First-principles data

According to HSE06-D3(BJ)//r²SCAN+rVV10, the reaction AlI* + F* + SiI4(g) → AlI2* + SiFI3(g) at a top Al atom (originally bonded to 2 O and 2 F) on a-Al2O3 with 7.2 F/nm² (1.11 nm² cell) (remark: not checked against measurements; a state may be metastable; one patch of a glass that a learned potential made; the surface is metastable, as it has a lower form) has a reaction energy ΔE for taking up the ligand of -0.17 eV.
At the ωB97M-V//r²SCAN+rVV10 level, (ethylcyclopentadienyl)(pyrrolyl)ruthenium adsorbed on a full inhibitor layer of acetic acid (bound by AcOH + OH* → C2H3O2* + H2O; 0.7 per nm²) on methylated amorphous SiO2 with 2.8 Si-CH3/nm² and 1.4 OH/nm² (model of SiOCH) (1.45 nm² cell) (remark: not checked against measurements; one patch of a glass that a learned potential made; the slab may have a lower form) shows a molecular ΔE_ads (negative for binding) of -0.74 eV.
At the r²SCAN+rVV10 level, phenol adsorbed on bare Mo(110) surface (1.12 nm² cell) shows a molecular ΔE_ads (negative for binding) of -3.00 eV.
At the DFT-r2SCAN level, an In atom (bonded to 5 O; to 6 O without the defect; 2.36 Å from the defect) at an O vacancy (charge +2; the missing O was bonded to 3 In and 1 Zn; nearest metals In at 2.4 Å, Zn at 2.5 Å, In at 2.6 Å, In at 2.6 Å and In at 3.4 Å) in amorphous phase of In-Ga-Zn-O with 2:1:1 cation stoichiometry (remark: not checked against measurements; a learned potential made the glass; without the cell's charged background, about 0.2 eV higher per unit of positive charge; with the core hole its sign may differ) shows an initial-state In 1s binding energy relative to the average for indium in the defect-free film of 0.06 eV and an initial-state ΔBE(In 1s) vs. the same atom without the defect of 0.41 eV.
According to ωB97M-V//ωB97X-D3(BJ), gaseous Ru(CO)(NH3) (name: ammine(carbonyl)ruthenium) has an E(anion, optimized) − E(anion, neutral geometry) of -0.04 eV.
According to B2GP-PLYP-D3(BJ)//ωB97X-D3(BJ), the gas-phase EI fragmentation P2H4 + e⁻ → [PH2]⁺ + PH2 + 2e⁻ (parent molecule: diphosphane) (remark: not checked against measurements) has a thermodynamic threshold (T = 0 K) of 12.14 eV.
At the DD-RSH-CAM level, B substituting for N (B_N) in silicon carbodiimide nitride (#41) (on the 8b site with 1 C neighbours at a mean 1.21 Å) (remark: the carriers may be the host's own; a charge may not be stable) shows a (1-/2-) thermodynamic transition level above the valence band edge of 5.83 eV and a (1-/2-) thermodynamic transition level below the conduction band edge of 1.63 eV.
At the ωB97M(2)//PBE0-D3(BJ) level, the gas-phase reaction Pt(MeCp)(CH3)3 → Pt(MeCp)(CH3)2 + CH3 (remark: not checked against measurements) shows a reaction enthalpy at 298 K of 231.4 kJ/mol.
According to CCSD(T)//ωB97X-D3(BJ), the gas-phase ion-pair formation e⁻ + ZnMe(GeH3) → ZnMe⁺ + GeH3⁻ + e⁻ (remark: not checked against measurements) has a thermodynamic threshold (T = 0 K) of 8.60 eV.
At the LAK level, an oxygen vacancy in a stack of (001)-oriented monoclinic HfO2 between two Ti3AlC(001) electrodes (7.5 Å from the electrode's outer plane at interface 2, in the monoclinic HfO2, at a site bonded to 3 Hf, 7.5×10¹³ per cm²) (remark: one site in one model) shows a q at E_F of the electrode of 0.00 e and a number of electrons transferred from the defect to the electrode (Bader) of 0.01.
At the rev-vdW-DF2 level, the step in which adsorbed CH3C(O)CHC(O)CH2O and adsorbed O react to give adsorbed CH3C(O)CHC(O)CHO and adsorbed OH on Cu(111) (remark: this method missed its lab check) shows an E_a relative to separately adsorbed reactants of 0.72 eV.
At the ωB97X-D3(BJ) level, the exchange reaction InF3(g) + AlCl3(g) → InClF2(g) + AlCl2F(g) shows an In–F interatomic distance for the bond that reacts in the first reactant of 1.92 Å, a Mayer's bond order for the reacting indium-fluorine bond in the first-listed reactant of 0.91, a Hirshfeld stockholder charge of the first reactant's indium atom of 0.99 e, a separation between the Al and Cl atoms of the second reactant's reacting bond of 2.07 Å, a Mayer bond order of the reacting Al-Cl bond in the second reactant of 1.27 and a Hirshfeld partial charge on the Al atom of the second reactant of 0.54 e.
According to one-shot HSE06 on r²SCAN+rVV10 orbitals and geometries, a free-standing (101) film of 8 cation layers cut from tetragonal (P42/nmc) HfO2 (indexed on a 3.6 × 3.6 × 5.2 Å cell, with 4 × (O replaced by 2 F) on each face per 45 Å² cell) (remark: not checked against measurements; it may have no barrier to the lower form; only metastable) has a specific surface energy (mean of both faces, relative to the crystal and free HF and H2O at 0 K) of -0.82 J m-2, an energy measured from bulk monoclinic (P21/c) and reservoirs of free HF and H2O at 0 K of 13.1 meV per cation, a reaction energy relative to the bare film per O replaced by 2 F, consuming HF and releasing H2O (negative if favorable) of -1.407 eV and an IE shift vs. bare film (from bulk E_v, avg. of both faces) of 0.54 eV.
According to rev-vdW-DF2, CH3CHC(ads) on Ir(111) has a nearest-neighbour C_ads–Ir_surf distance of 2.00 Å, a max. C-C bond length (adsorbate) of 1.50 Å and a C–H bond length in the adsorbate of 1.10 Å.
According to r²SCAN+rVV10, the reaction Zn* + 2 F* + CH4(g) → Zn vacancy + ZnF(CH3)(g) + HF(g) at a top Zn atom (originally bonded to 5 F) on ZnF2 (110) surface (1.65 nm² cell) (remark: this method missed its lab check on which materials etch) has an overall reaction energy, normalised to the number of atoms removed of 4.65 eV.
At the HSE06 on r²SCAN geometries level, an additional Sn atom in F-doped silica glass (SiOF) with 7% F (charge +1, Fermi level at mid-gap, mean over cells' lowest sites) (remark: not checked against measurements; the glass is a bond-switching model) shows a solution energy referenced to the isolated Sn atom of -1.07 eV.